Computed values

With r²SCAN, we obtain for Ru at the Σ27 (115)[1-10] symmetric tilt grain boundary in fcc Cu (most stable site, one solute atom per 1.00 nm²) a shortest Ru-Cu distance from the solute of 2.55 Å, a Bader charge of the Ru solute of -0.20 e and a Voronoi volume of the Ru solute of 12.8 Å³.